Simulation summary

crystal, symmetry, case, method, surface energy [J/m²]
Zr2Zn2Al, #65, (111) face, DFT-r2SCAN, 1.67
CsThSe2, P63/mmc, (0001) surface, r²SCAN+rVV10, 0.47